Relaxed structures from a DFT study of Mo substituting for W at the (211) twin boundary in C11b WSi2

They can include metastable forms and reference structures, such as a clean host or a free molecule. Learned potentials proposed many of the starting structures, and made any amorphous part.

A periodic cell (MoSi108W53), relaxed in r2SCAN with the first 27 atoms held:
162
Lattice="9.3358 3.9674 0 -2.8725 7.9348 0 0 0 25.8618" pbc="T T T"
W 0.801 2.884 0
Si 3.208 4.11 0
Si 0.976 5.38 0
Si 8.158 5.38 0
W 2.955 6.852 0
Si -1.82 8.077 0
Si 5.362 8.077 0
Si 3.13 9.347 0
W 5.109 10.819 0
Si 2.856 1.69 1.214
Si 5.011 5.657 1.214
Si 7.165 9.625 1.214
W 5.042 3.079 1.57
W 0.015 7.047 1.57
W 7.197 7.046 1.57
Si 0.013 4.447 1.991
Si 7.195 4.447 1.991
Si 2.168 8.414 1.991
Si 0.013 4.447 23.871
Si 7.195 4.447 23.871
Si 2.168 8.414 23.871
W 5.042 3.079 24.292
W 0.015 7.047 24.292
W 7.197 7.046 24.292
Si 2.856 1.69 24.648
Si 5.011 5.657 24.648
Si 7.165 9.625 24.648
Si 0.035 1.905 2.446
Si 2.189 5.872 2.446
Si 4.344 9.84 2.446
W 2.143 3.313 2.958
W 4.298 7.28 2.958
W 6.452 11.247 2.958
Si 4.286 4.709 3.424
Si -0.741 8.676 3.424
Si 6.44 8.676 3.424
Si 4.315 2.174 3.862
Si -0.711 6.141 3.862
Si 6.47 6.141 3.862
W -0.718 3.569 4.342
W 6.463 3.569 4.342
W 1.436 7.536 4.342
Si 1.431 4.984 4.841
Si 8.613 4.984 4.841
Si 3.586 8.951 4.841
Si 1.444 2.441 5.269
Si 3.599 6.408 5.268
Si 5.753 10.375 5.268
W 3.595 3.836 5.768
W -1.432 7.804 5.768
W 5.749 7.804 5.768
Si -1.439 5.235 6.235
Si 5.742 5.235 6.235
Si 0.716 9.203 6.234
Si 5.75 2.698 6.698
Si 0.723 6.666 6.698
Si 7.904 6.666 6.697
W 0.716 4.097 7.163
W 7.897 4.097 7.163
W 2.87 8.064 7.163
Si 0.713 1.526 7.664
Si 2.866 5.492 7.664
Si 5.021 9.46 7.664
Si 2.879 2.95 8.093
Si -2.147 6.918 8.092
Si 5.034 6.917 8.092
W 5.029 4.365 8.589
W 0.002 8.332 8.587
W 7.183 8.332 8.588
Si -0.005 5.76 9.07
Si 7.177 5.76 9.07
Si 2.149 9.727 9.069
Si 0.025 3.225 9.51
Si 7.206 3.224 9.508
Si 2.179 7.191 9.509
W 0.012 0.653 9.974
W 2.166 4.62 9.975
W 4.322 8.588 9.974
Si 2.121 2.057 10.488
Si 4.275 6.028 10.486
Si 6.43 9.995 10.485
Si 4.298 3.485 10.944
Si -0.728 7.454 10.939
Si 6.454 7.452 10.94
W -0.734 4.856 11.361
W 6.448 4.853 11.36
W 1.426 8.821 11.36
Si -0.701 2.277 11.723
Si 1.452 6.246 11.722
Si 3.608 10.211 11.719
Mo 1.359 1.08 12.931
Si 3.323 2.549 12.931
Si 1.103 3.825 12.931
Si 8.282 3.822 12.931
W 3.513 5.048 12.931
Si -1.696 6.529 12.931
Si 5.49 6.521 12.931
Si 3.26 7.787 12.931
W 5.666 9.014 12.931
Si -0.702 2.277 14.138
Si 1.452 6.245 14.14
Si 3.607 10.211 14.142
W -0.735 4.856 14.501
W 6.447 4.853 14.502
W 1.425 8.821 14.502
Si 4.297 3.485 14.919
Si -0.729 7.454 14.923
Si 6.453 7.452 14.922
Si 2.12 2.057 15.374
Si 4.274 6.028 15.376
Si 6.429 9.995 15.377
W 0.011 0.653 15.888
W 2.165 4.62 15.886
W 4.321 8.588 15.888
Si 0.024 3.224 16.352
Si 7.205 3.224 16.354
Si 2.178 7.191 16.353
Si -0.006 5.76 16.791
Si 7.176 5.76 16.792
Si 2.149 9.727 16.792
W 5.028 4.364 17.273
W 0.001 8.332 17.274
W 7.182 8.332 17.273
Si 2.878 2.95 17.769
Si -2.148 6.917 17.77
Si 5.033 6.917 17.77
Si 0.712 1.525 18.198
Si 2.866 5.492 18.198
Si 5.02 9.46 18.198
W 0.716 4.097 18.699
W 7.897 4.097 18.699
W 2.87 8.064 18.699
Si 5.749 2.698 19.164
Si 0.722 6.666 19.164
Si 7.903 6.666 19.165
Si -1.439 5.235 19.627
Si 5.742 5.235 19.627
Si 0.715 9.202 19.628
W 3.594 3.836 20.093
W -1.433 7.804 20.094
W 5.749 7.804 20.094
Si 1.444 2.441 20.593
Si 3.598 6.408 20.593
Si 5.753 10.375 20.593
Si 1.431 4.984 21.021
Si 8.612 4.984 21.021
Si 3.585 8.951 21.021
W -0.718 3.569 21.52
W 6.463 3.569 21.52
W 1.436 7.536 21.52
Si 4.315 2.174 22
Si -0.711 6.141 22
Si 6.47 6.141 22
Si 4.286 4.709 22.437
Si -0.741 8.676 22.437
Si 6.44 8.676 22.438
W 2.144 3.313 22.904
W 4.298 7.28 22.904
W 6.452 11.247 22.904
Si 0.035 1.905 23.416
Si 2.19 5.872 23.416
Si 4.344 9.84 23.416

A periodic cell (MoSi108W53), relaxed in r2SCAN with the first 27 atoms held:
162
Lattice="9.3358 3.9674 0 -2.8725 7.9348 0 0 0 25.8618" pbc="T T T"
W 0.801 2.884 0
Si 3.208 4.11 0
Si 0.976 5.38 0
Si 8.158 5.38 0
W 2.955 6.852 0
Si -1.82 8.077 0
Si 5.362 8.077 0
Si 3.13 9.347 0
W 5.109 10.819 0
Si 2.856 1.69 1.214
Si 5.011 5.657 1.214
Si 7.165 9.625 1.214
W 5.042 3.079 1.57
W 0.015 7.047 1.57
W 7.197 7.046 1.57
Si 0.013 4.447 1.991
Si 7.195 4.447 1.991
Si 2.168 8.414 1.991
Si 0.013 4.447 23.871
Si 7.195 4.447 23.871
Si 2.168 8.414 23.871
W 5.042 3.079 24.292
W 0.015 7.047 24.292
W 7.197 7.046 24.292
Si 2.856 1.69 24.648
Si 5.011 5.657 24.648
Si 7.165 9.625 24.648
Si 0.035 1.905 2.446
Si 2.189 5.872 2.446
Si 4.344 9.84 2.446
W 2.143 3.312 2.958
W 4.298 7.279 2.958
W 6.452 11.247 2.958
Si 4.286 4.708 3.425
Si -0.741 8.676 3.424
Si 6.441 8.676 3.424
Si 4.315 2.174 3.862
Si -0.711 6.141 3.862
Si 6.47 6.141 3.862
W -0.718 3.568 4.342
W 6.464 3.568 4.342
W 1.437 7.535 4.342
Si 1.432 4.983 4.841
Si 8.613 4.983 4.841
Si 3.586 8.95 4.84
Si 1.445 2.439 5.269
Si 3.598 6.407 5.27
Si 5.753 10.374 5.268
W 3.595 3.835 5.768
W -1.432 7.803 5.768
W 5.749 7.803 5.768
Si -1.439 5.234 6.235
Si 5.742 5.234 6.235
Si 0.715 9.202 6.235
Si 5.749 2.697 6.697
Si 0.723 6.664 6.698
Si 7.904 6.665 6.698
W 0.717 4.096 7.164
W 7.897 4.095 7.163
W 2.87 8.062 7.164
Si 0.712 1.524 7.665
Si 2.866 5.49 7.667
Si 5.021 9.459 7.664
Si 2.878 2.95 8.095
Si -2.147 6.915 8.092
Si 5.033 6.916 8.092
W 5.028 4.363 8.589
W 0.002 8.329 8.589
W 7.182 8.33 8.589
Si -0.001 5.755 9.072
Si 7.178 5.758 9.07
Si 2.149 9.725 9.069
Si 0.027 3.224 9.508
Si 7.205 3.223 9.508
Si 2.179 7.189 9.507
W 0.013 0.651 9.973
Mo 2.168 4.619 9.974
W 4.32 8.587 9.974
Si 2.121 2.058 10.482
Si 4.27 6.024 10.486
Si 6.43 9.994 10.486
Si 4.297 3.485 10.937
Si -0.728 7.452 10.94
Si 6.451 7.451 10.939
W -0.732 4.851 11.36
W 6.449 4.853 11.36
W 1.422 8.818 11.359
Si -0.701 2.275 11.719
Si 1.454 6.237 11.714
Si 3.606 10.211 11.721
W 1.355 1.08 12.93
Si 3.332 2.554 12.927
Si 1.101 3.824 12.934
Si 8.284 3.822 12.931
W 3.51 5.049 12.931
Si -1.694 6.52 12.93
Si 5.488 6.52 12.93
Si 3.256 7.788 12.93
W 5.665 9.015 12.931
Si -0.704 2.276 14.141
Si 1.45 6.244 14.141
Si 3.605 10.211 14.141
W -0.735 4.854 14.503
W 6.446 4.853 14.502
W 1.419 8.821 14.502
Si 4.295 3.485 14.921
Si -0.732 7.453 14.921
Si 6.45 7.453 14.921
Si 2.118 2.06 15.375
Si 4.273 6.027 15.376
Si 6.427 9.995 15.376
W 0.01 0.653 15.887
W 2.164 4.62 15.886
W 4.319 8.588 15.887
Si 0.022 3.223 16.354
Si 7.204 3.223 16.354
Si 2.177 7.191 16.353
Si -0.007 5.759 16.792
Si 7.174 5.759 16.792
Si 2.148 9.726 16.792
W 5.026 4.364 17.272
W -0.001 8.332 17.272
W 7.181 8.331 17.273
Si 2.877 2.949 17.77
Si -2.15 6.917 17.77
Si 5.032 6.917 17.77
Si 0.71 1.525 18.198
Si 2.865 5.492 18.198
Si 5.019 9.46 18.198
W 0.714 4.097 18.698
W 7.896 4.096 18.699
W 2.869 8.064 18.699
Si 5.748 2.698 19.165
Si 0.721 6.666 19.165
Si 7.902 6.666 19.165
Si -1.44 5.235 19.627
Si 5.741 5.235 19.627
Si 0.714 9.202 19.627
W 3.593 3.836 20.093
W -1.434 7.804 20.093
W 5.748 7.803 20.093
Si 1.443 2.44 20.593
Si 3.598 6.408 20.593
Si 5.752 10.375 20.594
Si 1.43 4.983 21.021
Si 8.612 4.983 21.021
Si 3.585 8.951 21.021
W -0.719 3.569 21.52
W 6.463 3.569 21.52
W 1.436 7.536 21.52
Si 4.315 2.174 22
Si -0.712 6.141 22
Si 6.469 6.141 22
Si 4.285 4.709 22.438
Si -0.742 8.676 22.438
Si 6.44 8.676 22.438
W 2.143 3.313 22.904
W 4.298 7.28 22.904
W 6.452 11.247 22.904
Si 0.035 1.905 23.416
Si 2.189 5.872 23.416
Si 4.344 9.84 23.416

A periodic cell (MoSi108W53), relaxed in r2SCAN with the first 27 atoms held:
162
Lattice="9.3358 3.9674 0 -2.8725 7.9348 0 0 0 25.8618" pbc="T T T"
W 0.801 2.884 0
Si 3.208 4.11 0
Si 0.976 5.38 0
Si 8.158 5.38 0
W 2.955 6.852 0
Si -1.82 8.077 0
Si 5.362 8.077 0
Si 3.13 9.347 0
W 5.109 10.819 0
Si 2.856 1.69 1.214
Si 5.011 5.657 1.214
Si 7.165 9.625 1.214
W 5.042 3.079 1.57
W 0.015 7.047 1.57
W 7.197 7.046 1.57
Si 0.013 4.447 1.991
Si 7.195 4.447 1.991
Si 2.168 8.414 1.991
Si 0.013 4.447 23.871
Si 7.195 4.447 23.871
Si 2.168 8.414 23.871
W 5.042 3.079 24.292
W 0.015 7.047 24.292
W 7.197 7.046 24.292
Si 2.856 1.69 24.648
Si 5.011 5.657 24.648
Si 7.165 9.625 24.648
Si 0.035 1.904 2.446
Si 2.189 5.872 2.446
Si 4.343 9.839 2.446
W 2.143 3.312 2.958
W 4.297 7.279 2.958
W 6.451 11.247 2.958
Si 4.285 4.708 3.424
Si -0.742 8.675 3.424
Si 6.439 8.675 3.424
Si 4.314 2.173 3.862
Si -0.712 6.14 3.862
Si 6.469 6.14 3.862
W -0.719 3.568 4.342
W 6.462 3.567 4.342
W 1.435 7.535 4.342
Si 1.43 4.982 4.841
Si 8.611 4.982 4.841
Si 3.584 8.95 4.841
Si 1.443 2.439 5.268
Si 3.597 6.407 5.269
Si 5.751 10.374 5.268
W 3.593 3.835 5.768
W -1.434 7.802 5.768
W 5.747 7.802 5.769
Si -1.441 5.233 6.235
Si 5.74 5.233 6.234
Si 0.714 9.201 6.235
Si 5.747 2.696 6.699
Si 0.721 6.664 6.697
Si 7.901 6.664 6.697
W 0.714 4.095 7.163
W 7.895 4.095 7.163
W 2.869 8.062 7.163
Si 0.709 1.523 7.664
Si 2.863 5.492 7.665
Si 5.018 9.458 7.664
Si 2.877 2.948 8.092
Si -2.15 6.915 8.092
Si 5.03 6.915 8.092
W 5.025 4.361 8.591
W -0.001 8.329 8.588
W 7.18 8.329 8.589
Si -0.007 5.756 9.069
Si 7.174 5.757 9.069
Si 2.146 9.722 9.073
Si 0.023 3.221 9.508
Si 7.203 3.222 9.508
Si 2.174 7.191 9.51
W 0.008 0.651 9.973
W 2.164 4.619 9.975
W 4.317 8.585 9.976
Si 2.121 2.056 10.486
Si 4.271 6.027 10.487
Si 6.428 9.994 10.487
Si 4.295 3.484 10.938
Si -0.729 7.451 10.938
Si 6.449 7.451 10.941
W -0.734 4.851 11.359
W 6.446 4.852 11.36
Mo 1.415 8.82 11.355
Si -0.703 2.275 11.72
Si 1.45 6.245 11.719
Si 3.6 10.209 11.719
W 1.356 1.08 12.929
Si 3.335 2.547 12.925
Si 1.106 3.821 12.929
Si 8.284 3.819 12.927
W 3.511 5.045 12.928
Si -1.691 6.52 12.93
Si 5.488 6.519 12.934
Si 3.26 7.789 12.925
W 5.668 9.014 12.93
Si -0.7 2.275 14.141
Si 1.453 6.243 14.138
Si 3.607 10.211 14.138
W -0.731 4.852 14.501
W 6.451 4.853 14.502
W 1.425 8.821 14.502
Si 4.298 3.485 14.919
Si -0.727 7.453 14.919
Si 6.455 7.452 14.921
Si 2.122 2.06 15.375
Si 4.277 6.027 15.376
Si 6.431 9.995 15.375
W 0.015 0.653 15.887
W 2.168 4.62 15.887
W 4.323 8.588 15.887
Si 0.026 3.223 16.353
Si 7.207 3.223 16.352
Si 2.181 7.19 16.352
Si -0.003 5.759 16.791
Si 7.178 5.758 16.792
Si 2.151 9.726 16.791
W 5.03 4.364 17.272
W 0.003 8.331 17.271
W 7.184 8.331 17.272
Si 2.881 2.949 17.769
Si -2.146 6.917 17.769
Si 5.035 6.916 17.77
Si 0.713 1.525 18.197
Si 2.868 5.492 18.197
Si 5.022 9.46 18.197
W 0.717 4.096 18.698
W 7.899 4.096 18.698
W 2.872 8.063 18.698
Si 5.751 2.698 19.164
Si 0.724 6.665 19.164
Si 7.905 6.665 19.164
Si -1.438 5.234 19.627
Si 5.744 5.234 19.627
Si 0.717 9.202 19.626
W 3.596 3.836 20.093
W -1.431 7.803 20.093
W 5.75 7.803 20.093
Si 1.445 2.44 20.593
Si 3.6 6.407 20.593
Si 5.754 10.375 20.593
Si 1.432 4.983 21.021
Si 8.614 4.983 21.021
Si 3.587 8.951 21.021
W -0.717 3.568 21.52
W 6.464 3.568 21.52
W 1.437 7.536 21.52
Si 4.316 2.173 22
Si -0.711 6.141 22
Si 6.471 6.141 22
Si 4.286 4.709 22.437
Si -0.74 8.676 22.437
Si 6.441 8.676 22.437
W 2.144 3.312 22.903
W 4.299 7.28 22.904
W 6.453 11.247 22.903
Si 0.036 1.905 23.415
Si 2.19 5.872 23.415
Si 4.344 9.84 23.416

A slab (MoSi108W53), relaxed in r2SCAN with the first 27 atoms held:
162
Lattice="9.3358 3.9674 0 -2.8725 7.9348 0 0 0 38.05" pbc="T T F"
Si 0.029 4.459 16.328
Si 7.211 4.459 16.328
Si 2.183 8.426 16.328
W 5.057 3.091 16.752
W 0.03 7.058 16.752
W 7.212 7.058 16.752
Si 2.868 1.698 17.099
Si 5.023 5.665 17.099
Si 7.177 9.633 17.099
W 0.805 2.892 18.322
Si 3.208 4.113 18.301
Si 0.98 5.388 18.327
Si 8.161 5.387 18.327
W 2.959 6.859 18.322
Si -1.819 8.081 18.301
Si 5.363 8.081 18.301
Si 3.134 9.355 18.327
W 5.113 10.826 18.322
Si 2.838 1.694 19.545
Si 4.993 5.662 19.545
Si 7.147 9.629 19.545
W 5.024 3.082 19.888
W -0.003 7.05 19.888
W 7.179 7.05 19.888
Si 0.002 4.45 20.311
Si 7.183 4.449 20.311
Si 2.156 8.417 20.311
Si 1.235 6.331 6.494
Si 8.417 6.331 6.494
Si 3.39 10.298 6.494
W -0.725 4.818 7.056
W 6.457 4.817 7.056
W 1.43 8.785 7.056
Si 4.274 3.492 7.413
Si -0.753 7.46 7.412
Si 6.428 7.46 7.412
Si 2.178 2.004 7.845
Si 4.333 5.971 7.845
Si 6.487 9.938 7.845
W 0.004 0.658 8.36
W 2.159 4.625 8.36
W 4.313 8.593 8.36
Si 0.028 3.201 8.729
Si 7.21 3.201 8.729
Si 2.183 7.168 8.729
Si 0.005 5.774 9.273
Si 7.186 5.774 9.273
Si 2.159 9.742 9.273
W 5.042 4.363 9.783
W 0.015 8.33 9.783
W 7.196 8.33 9.783
Si 2.884 2.958 10.197
Si -2.142 6.926 10.197
Si 5.039 6.926 10.197
Si 0.731 1.536 10.644
Si 2.886 5.503 10.644
Si 5.04 9.47 10.644
W 0.737 4.105 11.154
W 7.919 4.105 11.154
W 2.892 8.072 11.154
Si 5.769 2.703 11.621
Si 0.742 6.67 11.621
Si 7.923 6.67 11.621
Si -1.42 5.252 12.089
Si 5.761 5.252 12.089
Si 0.734 9.219 12.089
W 3.609 3.848 12.566
W -1.418 7.815 12.566
W 5.763 7.815 12.566
Si 1.462 2.449 13.046
Si 3.617 6.417 13.046
Si 5.771 10.384 13.046
Si 1.448 4.994 13.47
Si 8.629 4.994 13.47
Si 3.602 8.962 13.47
W -0.699 3.581 13.98
W 6.483 3.581 13.981
W 1.456 7.548 13.981
Si 4.333 2.185 14.457
Si -0.694 6.153 14.457
Si 6.487 6.153 14.457
Si 4.301 4.722 14.888
Si -0.726 8.69 14.888
Si 6.455 8.69 14.888
W 2.158 3.325 15.371
W 4.313 7.292 15.371
W 6.467 11.26 15.371
Si 0.05 1.916 15.87
Si 2.204 5.883 15.87
Si 4.358 9.851 15.87
Si 0.023 1.909 20.77
Si 2.178 5.876 20.77
Si 4.332 9.844 20.77
W 2.13 3.316 21.281
W 4.285 7.284 21.281
W 6.439 11.251 21.281
Si 4.271 4.712 21.751
Si -0.755 8.679 21.751
Si 6.426 8.679 21.751
Si 4.303 2.175 22.185
Si -0.724 6.142 22.185
Si 6.458 6.142 22.184
W -0.731 3.571 22.658
W 6.45 3.57 22.658
W 1.423 7.538 22.658
Si 1.416 4.988 23.168
Si 8.598 4.988 23.167
Si 3.571 8.955 23.168
Si 1.432 2.442 23.59
Si 3.587 6.409 23.59
Si 5.741 10.377 23.59
W 3.581 3.839 24.089
W -1.445 7.807 24.088
W 5.736 7.807 24.088
Si -1.449 5.238 24.562
Si 5.732 5.237 24.561
Si 0.704 9.205 24.563
Si 5.732 2.697 25.028
Si 0.705 6.665 25.03
Si 7.887 6.665 25.028
W 0.703 4.098 25.48
W 7.884 4.098 25.479
W 2.858 8.065 25.479
Si 0.708 1.533 25.964
Si 2.861 5.5 25.962
Si 5.016 9.469 25.962
Si 2.862 2.949 26.437
Si -2.163 6.919 26.435
Si 5.018 6.918 26.434
W 5.016 4.353 26.9
W -0.009 8.32 26.901
W 7.172 8.321 26.901
Si -0.02 5.754 27.413
Si 7.163 5.751 27.408
Si 2.135 9.718 27.41
Si -0.018 3.209 27.855
Si 7.162 3.208 27.857
Si 2.136 7.176 27.858
W -0.02 0.643 28.27
W 2.136 4.611 28.27
W 4.291 8.58 28.268
Si 2.123 2.051 28.797
Si 4.281 6.024 28.782
Si 6.437 9.991 28.783
Si 4.308 3.454 29.312
Si -0.722 7.429 29.336
Si 6.46 7.416 29.32
W -0.746 4.878 29.695
W 6.436 4.876 29.691
W 1.415 8.844 29.696
Si -0.725 2.253 30.194
Si 1.428 6.22 30.209
Si 3.586 10.19 30.211
Si 1.372 3.743 30.639
Si 8.55 3.74 30.64
Si 3.526 7.71 30.641
Mo 1.381 1.104 31.009
W 3.553 5.066 30.995
W 5.706 9.028 30.996
Si 3.389 2.607 31.523
Si -1.668 6.566 31.542
Si 5.51 6.576 31.561

A slab (MoSi108W53), relaxed in r2SCAN with the first 27 atoms held:
162
Lattice="9.3358 3.9674 0 -2.8725 7.9348 0 0 0 38.05" pbc="T T F"
Si 0.029 4.459 16.328
Si 7.211 4.459 16.328
Si 2.183 8.426 16.328
W 5.057 3.091 16.752
W 0.03 7.058 16.752
W 7.212 7.058 16.752
Si 2.868 1.698 17.099
Si 5.023 5.665 17.099
Si 7.177 9.633 17.099
W 0.805 2.892 18.322
Si 3.208 4.113 18.301
Si 0.98 5.388 18.327
Si 8.161 5.387 18.327
W 2.959 6.859 18.322
Si -1.819 8.081 18.301
Si 5.363 8.081 18.301
Si 3.134 9.355 18.327
W 5.113 10.826 18.322
Si 2.838 1.694 19.545
Si 4.993 5.662 19.545
Si 7.147 9.629 19.545
W 5.024 3.082 19.888
W -0.003 7.05 19.888
W 7.179 7.05 19.888
Si 0.002 4.45 20.311
Si 7.183 4.449 20.311
Si 2.156 8.417 20.311
Si 1.219 6.341 6.486
Si 8.416 6.335 6.494
Si 3.389 10.302 6.492
W -0.734 4.823 7.055
W 6.459 4.82 7.059
W 1.435 8.785 7.057
Si 4.28 3.49 7.423
Si -0.757 7.465 7.414
Si 6.425 7.459 7.415
Si 2.182 2.004 7.848
Si 6.485 9.94 7.848
Si 4.335 5.972 7.851
W 0.005 0.662 8.36
Mo 2.164 4.626 8.365
W 4.311 8.595 8.361
Si 0.032 3.209 8.729
Si 7.209 3.204 8.732
Si 2.185 7.164 8.725
Si 0.011 5.772 9.269
Si 7.187 5.777 9.274
Si 2.158 9.742 9.276
W 5.042 4.364 9.784
W 0.015 8.332 9.783
W 7.193 8.332 9.784
Si 2.883 2.962 10.194
Si -2.141 6.928 10.197
Si 5.039 6.927 10.199
Si 0.732 1.538 10.644
Si 2.883 5.503 10.64
Si 5.04 9.473 10.645
W 0.737 4.106 11.155
W 7.919 4.107 11.155
W 2.892 8.073 11.153
Si 5.769 2.705 11.622
Si 0.742 6.671 11.62
Si 7.924 6.672 11.621
Si -1.42 5.253 12.089
Si 5.761 5.253 12.09
Si 0.733 9.221 12.088
W 3.609 3.848 12.568
W -1.418 7.816 12.566
W 5.763 7.816 12.567
Si 1.462 2.45 13.046
Si 3.616 6.417 13.045
Si 5.771 10.385 13.047
Si 1.448 4.995 13.47
Si 8.63 4.995 13.47
Si 3.602 8.962 13.471
W -0.699 3.582 13.982
W 6.483 3.582 13.981
W 1.456 7.549 13.981
Si 4.332 2.186 14.457
Si -0.694 6.153 14.457
Si 6.487 6.153 14.457
Si 4.301 4.723 14.888
Si -0.726 8.69 14.888
Si 6.456 8.69 14.889
W 2.158 3.326 15.372
W 4.313 7.293 15.372
W 6.467 11.26 15.372
Si 0.05 1.917 15.87
Si 2.204 5.884 15.87
Si 4.358 9.851 15.87
Si 0.023 1.909 20.77
Si 2.177 5.877 20.77
Si 4.332 9.844 20.77
W 2.13 3.317 21.281
W 4.284 7.284 21.281
W 6.439 11.251 21.281
Si 4.271 4.712 21.75
Si -0.756 8.68 21.75
Si 6.425 8.68 21.75
Si 4.302 2.175 22.184
Si -0.725 6.143 22.184
Si 6.457 6.143 22.184
W -0.732 3.571 22.658
W 6.449 3.571 22.658
W 1.422 7.539 22.658
Si 1.415 4.989 23.167
Si 8.596 4.989 23.167
Si 3.569 8.956 23.168
Si 1.431 2.443 23.589
Si 3.585 6.411 23.589
Si 5.74 10.378 23.589
W 3.58 3.841 24.088
W -1.447 7.808 24.088
W 5.734 7.808 24.088
Si -1.451 5.239 24.561
Si 5.73 5.239 24.561
Si 0.703 9.206 24.561
Si 5.731 2.698 25.028
Si 0.704 6.666 25.028
Si 7.885 6.666 25.028
W 0.701 4.1 25.479
W 7.882 4.099 25.479
W 2.855 8.067 25.479
Si 0.705 1.535 25.962
Si 2.86 5.503 25.962
Si 5.014 9.47 25.962
Si 2.862 2.952 26.434
Si -2.165 6.92 26.434
Si 5.016 6.92 26.434
W 5.015 4.355 26.901
W -0.012 8.322 26.901
W 7.169 8.322 26.901
Si -0.021 5.753 27.41
Si 7.16 5.753 27.41
Si 2.133 9.721 27.41
Si -0.022 3.211 27.859
Si 7.16 3.211 27.859
Si 2.133 7.178 27.859
W -0.02 0.647 28.268
W 2.134 4.614 28.268
W 4.289 8.581 28.268
Si 2.125 2.058 28.782
Si 4.279 6.026 28.782
Si 6.434 9.993 28.782
Si 4.304 3.453 29.322
Si -0.723 7.42 29.322
Si 6.458 7.42 29.322
W -0.748 4.878 29.694
W 6.434 4.878 29.694
W 1.407 8.845 29.694
Si -0.729 2.255 30.21
Si 1.425 6.222 30.21
Si 3.58 10.19 30.21
Si 1.367 3.743 30.641
Si 8.549 3.743 30.641
Si 3.522 7.711 30.641
W 1.395 1.101 30.996
W 3.549 5.068 30.996
W 5.704 9.036 30.996
Si 3.356 2.614 31.561
Si -1.671 6.582 31.56
Si 5.51 6.582 31.56

A slab (MoSi108W53), relaxed in r2SCAN with the first 27 atoms held:
162
Lattice="9.3358 3.9674 0 -2.8725 7.9348 0 0 0 38.05" pbc="T T F"
Si 0.029 4.459 16.328
Si 7.211 4.459 16.328
Si 2.183 8.426 16.328
W 5.057 3.091 16.752
W 0.03 7.058 16.752
W 7.212 7.058 16.752
Si 2.868 1.698 17.099
Si 5.023 5.665 17.099
Si 7.177 9.633 17.099
W 0.805 2.892 18.322
Si 3.208 4.113 18.301
Si 0.98 5.388 18.327
Si 8.161 5.387 18.327
W 2.959 6.859 18.322
Si -1.819 8.081 18.301
Si 5.363 8.081 18.301
Si 3.134 9.355 18.327
W 5.113 10.826 18.322
Si 2.838 1.694 19.545
Si 4.993 5.662 19.545
Si 7.147 9.629 19.545
W 5.024 3.082 19.888
W -0.003 7.05 19.888
W 7.179 7.05 19.888
Si 0.002 4.45 20.311
Si 7.183 4.449 20.311
Si 2.156 8.417 20.311
Si 1.235 6.332 6.494
Si 8.416 6.332 6.494
Si 3.389 10.299 6.494
W -0.726 4.819 7.058
W 6.456 4.819 7.058
W 1.429 8.786 7.058
Si 4.273 3.494 7.413
Si -0.754 7.461 7.413
Si 6.427 7.461 7.413
Si 2.177 2.005 7.846
Si 4.332 5.972 7.846
Si 6.486 9.94 7.845
W 0.003 0.659 8.361
W 2.158 4.627 8.361
W 4.312 8.594 8.361
Si 0.028 3.202 8.73
Si 7.209 3.202 8.73
Si 2.182 7.169 8.73
Si 0.004 5.776 9.274
Si 7.185 5.775 9.274
Si 2.158 9.743 9.274
W 5.041 4.364 9.784
W 0.014 8.331 9.784
W 7.195 8.331 9.784
Si 2.884 2.96 10.198
Si -2.143 6.927 10.198
Si 5.038 6.927 10.198
Si 0.731 1.537 10.644
Si 2.885 5.504 10.644
Si 5.04 9.472 10.644
W 0.737 4.106 11.154
W 7.918 4.106 11.154
W 2.891 8.073 11.154
Si 5.769 2.704 11.621
Si 0.741 6.671 11.621
Si 7.923 6.671 11.621
Si -1.421 5.253 12.089
Si 5.761 5.253 12.089
Si 0.734 9.22 12.089
W 3.608 3.848 12.567
W -1.419 7.816 12.567
W 5.763 7.816 12.567
Si 1.462 2.45 13.047
Si 3.616 6.417 13.047
Si 5.771 10.385 13.047
Si 1.448 4.995 13.471
Si 8.629 4.995 13.471
Si 3.602 8.962 13.471
W -0.699 3.582 13.981
W 6.483 3.582 13.981
W 1.456 7.549 13.981
Si 4.332 2.186 14.457
Si -0.694 6.153 14.457
Si 6.487 6.153 14.457
Si 4.301 4.723 14.889
Si -0.726 8.69 14.889
Si 6.455 8.69 14.889
W 2.158 3.326 15.371
W 4.313 7.293 15.372
W 6.467 11.26 15.372
Si 0.05 1.916 15.871
Si 2.204 5.884 15.871
Si 4.358 9.851 15.871
Si 0.023 1.909 20.77
Si 2.177 5.877 20.77
Si 4.332 9.844 20.77
W 2.13 3.317 21.28
W 4.284 7.284 21.28
W 6.439 11.251 21.28
Si 4.271 4.712 21.751
Si -0.756 8.68 21.75
Si 6.426 8.68 21.75
Si 4.302 2.175 22.185
Si -0.724 6.143 22.184
Si 6.457 6.143 22.184
W -0.732 3.571 22.657
W 6.449 3.571 22.657
W 1.422 7.539 22.657
Si 1.415 4.988 23.168
Si 8.597 4.989 23.168
Si 3.569 8.956 23.167
Si 1.431 2.443 23.59
Si 3.585 6.41 23.59
Si 5.74 10.378 23.589
W 3.58 3.84 24.087
W -1.447 7.808 24.088
W 5.735 7.808 24.087
Si -1.451 5.239 24.561
Si 5.729 5.239 24.561
Si 0.702 9.207 24.562
Si 5.731 2.698 25.028
Si 0.705 6.666 25.029
Si 7.885 6.666 25.028
W 0.701 4.099 25.478
W 7.883 4.099 25.478
W 2.855 8.066 25.479
Si 0.706 1.535 25.962
Si 2.858 5.502 25.966
Si 5.015 9.47 25.962
Si 2.861 2.954 26.438
Si -2.164 6.918 26.434
Si 5.015 6.919 26.434
W 5.015 4.355 26.9
W -0.012 8.322 26.9
W 7.168 8.322 26.9
Si -0.017 5.751 27.411
Si 7.161 5.754 27.41
Si 2.132 9.72 27.409
Si -0.018 3.212 27.859
Si 7.159 3.211 27.857
Si 2.133 7.177 27.855
W -0.02 0.646 28.267
Mo 2.133 4.614 28.263
W 4.287 8.58 28.268
Si 2.124 2.058 28.78
Si 4.275 6.023 28.781
Si 6.434 9.992 28.781
Si 4.301 3.454 29.319
Si -0.722 7.419 29.32
Si 6.456 7.42 29.319
W -0.748 4.877 29.693
W 6.433 4.878 29.695
W 1.405 8.845 29.689
Si -0.73 2.254 30.208
Si 1.428 6.22 30.2
Si 3.578 10.19 30.207
Si 1.367 3.742 30.632
Si 8.549 3.743 30.639
Si 3.52 7.711 30.639
W 1.394 1.101 30.993
W 3.55 5.069 30.996
W 5.702 9.037 30.994
Si 3.353 2.614 31.556
Si -1.669 6.58 31.557
Si 5.512 6.582 31.556
